Calculated properties

With HSE06, we obtain for La3Y2 in R-3m an average DOS within approximately ±0.2 eV of the Fermi level of 1.029 states/eV per atom.
With r²SCAN, we obtain for a neutral Au vacancy in Ti2MoAu in P4/mmm (32-atom cell, from the pure elements) a formation energy of 2.3 eV.
With TM, we obtain for Co2AgCu in R3m a magnetization M of 0.9 μ_B/atom.
With rev-vdW-DF2, we obtain for a (100) slab of La3Pd in Pnma (3.6 Å thick layer) (remark: doubtful: it includes the strain energy of another functional's geometry) an E_surf of 1.1 J/m2.
Calculations on the neutral H interstitial (H_i) in Ag8P in I4/mmm (supercell size: 27 atoms, chemical potential limit: Ag-rich) with PET-OMat-S (machine-learned potential) yield a formation energy of 0.6 eV.
With GGA-PBEsol, we obtain for the (100) surface of NaAcPb2S4 in I4/mmm (8.9 Å film) an electron affinity χ of 3.3 eV.
Calculations on a neutral Te vacancy in a sheet of PtTeCl2 (32-atom cell) with WC yield a valence band maximum below the vacuum level of 6.5 eV.
Calculations on Co substituting for Fe in FeRh4 in I4/mmm (1 in 5) with r²SCAN (remark: not the ground state) yield an average DOS within approximately ±0.4 eV of the Fermi level of 1.153 states/eV per atom, a spin polarization near the Fermi level of 0.15 %, a cell spin magnetic moment of 18.23 Bohr magnetons and a largest local spin magnetic moment μ_spin of 3.300 Bohr magnetons.
Calculations on a (101) slab of Ba2Ag6As5 in I4/mmm (4.5 Å thick layer) with GGA-PBEsol yield a mean NN distance of 2.637 Å, a geometric slab thickness excluding atomic radii of 3.457 Å and a minimum distance between any two atoms of 2.492 Å.
With GGA-PBEsol, we obtain for a (110) slab of SrCaAuAl in Amm2 (6.2 Å thick layer) an average DOS within approximately ±0.2 eV of the Fermi level of 0.880 states/eV per atom.
Calculations on Rh4Al in I4/m with EV93 yield an average DOS within approximately ±0.2 eV of the Fermi level of 1.007 states/eV per atom.
Calculations on Co2AuAgSn4 in C2/m with MACE-MPA-0 (machine-learned potential) yield a θ_D from elastic constants of 241.5 K.
Calculations on a (001) slab of Ag8Sn in I4/mmm (4.1 Å thick layer) with GGA-PBEsol (remark: doubtful) yield a work function of 4.4 eV.
Calculations on SrMnTeO6 in P312 with HSE06 yield a magnetization M of 0.3 μ_B/atom.
With SevenNet-l3i5 (machine-learned potential), we obtain for Sc4IrCu2In in C2/m a volume of 19 Å³ per atom.
Calculations on a (11-20) slab of ordered AlAs0.5Sb0.5 in P3m1 (8.3 Å thick layer) with HSE06 yield an electron affinity χ of 3.6 eV.
With PET-MAD-S 1.6 (machine-learned potential), we obtain for InPd4Bi3 in Imm2 a K_0 of 90 GPa.
Calculations on Y4RuIr2 in R-3m with vdW-DF yield an average DOS within approximately ±0.4 eV of the Fermi level of 0.533 states/eV per atom.
Calculations on the (110) surface of BaCa2Mg in P4/mmm (11.1 Å film) with PBEsol+D3 yield an average DOS within approximately ±0.2 eV of the Fermi level of 1.436 states/eV per atom.
Calculations on a (110) slab of BeSiSb2 in I-42d (12.3 Å thick layer) with r²SCAN yield a theoretical lowest direct band-gap energy E_dir of 0.908 eV.
Calculations on a (001) slab of Fe2Pt in I41/amd (16.9 Å thick layer) with EV93 yield a magnetization M of 2.0 μ_B/atom.
With SG4, we obtain for MgY5Sc4 in P4/mmm (remark: doubtful: it includes the strain energy of another functional's geometry) a heat of formation of 0.0 eV per atom.
Calculations on a (0001) slab of Ir4Co in R-3m (10.8 Å thick layer) with PBEsol+SOC yield a magnetization M of 0.3 μ_B/atom.
Calculations on a (001) film of Fe4Co3 (about 10 Å thick ({100} on the underlying cubic axes), with Ru for the outermost Fe) with GGA-PBEsol yield a work function of 4.9 eV.